Within LAK on r2SCAN geometries, an O atom (bonded to 1 Ga and 2 Zn at 1.80 to 2.10 Å) in low-density a-InGaZnO4 model with ρ = 4.75 g·cm⁻³ (defect-free quenched configuration #2) (remark: such values missed their lab check; a learned potential made the glass) is found to have a quadrupole coupling C_Q of ¹⁷O of 4.21 MHz.